Within RPBE//r2SCAN+rVV10, the reaction O-H* + Ta(NMe2)5 → O-Ta(NMe2)4* + HNMe2 (first ligand exchange) on hydroxylated α-cristobalite SiO₂(101) with 4.9 single silanols per nm² (in-plane supercell area 1.63 nm²) (remark: not checked against measurements) is found to have a binding energy before reaction (negative if bound) of 0.43 eV, a ΔE_rxn from the separated reactants to the separated products of 0.01 eV, a ΔE_rxn from the separated reactants to the separated products, at the most favourable site found of -0.58 eV, a reaction energy from separated reactants to adsorbed products, before desorption of 0.53 eV and an energy of desorption of the gaseous product of -0.52 eV.
Within LAK ΔSCF on r2SCAN geometries, an O atom (neighbours Ga at 1.86 Å (which has 5 O), Zn at 1.93 Å (4 O), Zn at 1.95 Å (5 O); 3.22 Å from the defect) at an O vacancy (charge +2; the missing O was bonded to 1 Ga and 3 Zn; nearest metals Ga at 2.5 Å, Zn at 2.6 Å, Zn at 2.7 Å, Zn at 2.8 Å and Ga at 3.6 Å) in Ga-Zn-O in the amorphous phase (Ga:Zn at. ratio 1:1) (remark: not checked against measurements; a learned potential made the glass; includes a lasting rearrangement of the glass; without the cell's charged background, about 0.2 eV higher per unit of positive charge) is found to have an O 1s XPS binding energy shift vs. the mean over O atoms in the defect-free film of -1.04 eV.
Within LAK on r2SCAN geometries, a Ga atom (bonded to 4 O; 2.76 Å from the defect) at an O vacancy holding two H (charge +2; as one H on metal and a hydroxyl; the missing O was bonded to 1 Ga and 2 Zn; nearest metals Ga at 1.8 Å, Zn at 2.5 Å, Zn at 2.8 Å, In at 3.1 Å and Ga at 3.7 Å) in low-density amorphous InGaZnO₄ (4.75 g/cm³) (remark: such values missed their lab check; a learned potential made the glass) is found to have a gallium-71 quadrupolar coupling C_Q of 14.6 MHz.
manganese cluster containing 3 atoms, supported on ruthenium(0001) (most stable configuration found, no reaction with the surface) was studied in RPBE (remark: the same calculation in r2SCAN+rVV10 missed its lab check), where its −E_form per atom of the adsorbed cluster, relative to isolated adatoms (positive = stable) equals 0.10 eV, its single-atom removal energy, referenced to an isolated adatom on the surface equals 0.25 eV and its mean adsorption energy per atom relative to free atoms (positive = exothermic) equals 3.16 eV.
Within DD-RSH-CAM, a Ta_Zr center in rhombohedral TiZrPb₂O₆ (R3m) (remark: this charge state isn't settled) is found to have a nearest-neighbour Ta–O distance, charge state +1 of 1.88 Å, a Ta off-site displacement, q = +1 of 0.05 Å, a nearest-neighbour Ta–O distance, charge state 0 of 1.86 Å and a Ta off-site displacement, q = 0 of 0.05 Å.
MoOCl4 adsorbed on AlN(0001) with 3/4 ML NH₂ and 1/4 ML NH₃ on the top-layer Al atoms (in-plane cell area 1.00 nm²) was studied in r2SCAN+rVV10 (remark: not checked against measurements; an electron probably moves on adsorption; the adsorbed molecule is an ion; the polar slab has an unscreened field), where its E_ads of the molecule (negative = bound) equals -0.87 eV.
a free-standing (100) film of 6 cation layers cut from polar orthorhombic (Pca21) HfO2 (polar axis c, with 1 NH3 taken up on each face per 25 Å² cell) was studied in r2SCAN+rVV10 (remark: not checked against measurements; sensitive to the arrangement of H), where its mean M–(μ_4-O) bond distance on the face with the lower vacuum energy level equals 2.21 Å and its average net charge from Bader partitioning for oxygen bonded to 4 cations at the surface with the lower vacuum energy level equals -1.33 e.
Within DFT (r2SCAN), an O atom (bonded to 3 In and 1 Zn; 2.60 Å from the defect) at an O vacancy holding one H (charge -1; as H on metal; the missing O was bonded to 2 In, 1 Ga and 1 Zn; nearest metals Zn at 1.8 Å, In at 1.8 Å, Zn at 2.5 Å, In at 2.7 Å and In at 3.5 Å) in a-InGaZnO (In:Ga:Zn = 4:1:1) (remark: not checked against measurements; a learned potential made the glass; it may ionize in a larger cell; metals trap two of the electrons, and in HSE06 such forms are almost never as stable as charge +1; without the cell's charged background, about 0.2 eV higher per unit of positive charge; with the core hole its sign may differ) is found to have an O 1s XPS binding energy shift (initial-state approximation) referenced to the mean of all O sites in the defect-free film of 0.06 eV and an O 1s BE shift (initial state only, same atom, defective minus pristine) of 0.18 eV.